When an O atom (bonded to 1 In, 2 Ga and 1 Zn; to 1 In, 1 Ga and 2 Zn without the defect; 3.51 Å from the defect) at interstitial H (charge -1; as a hydroxyl; nearest metals In at 2.6 Å, Zn at 2.6 Å, Ga at 3.0 Å, Ga at 3.0 Å and Ga at 3.1 Å) in low-density a-InGaZnO4 (ρ = 5.24 g/cm³) is calculated with r²SCAN (remark: such values missed their lab check; a learned potential made the glass; metals trap two of the electrons, and in HSE06 such forms are almost never as stable as charge +1), the nuclear quadrupole coupling constant C_Q of ¹⁷O is -2.43 MHz and the asymmetry parameter η of the electric field gradient tensor is 0.64.